Calculated properties

| Compound | Space group | Theory | Computed smallest direct gap [eV] |
|---|---|---|---|
| In2SeS | P-6m2 | vdW-DF-C09 | 0.393 |
| HfSi5Ge6 | P3m1, trigonal | r²SCAN | 0.737 |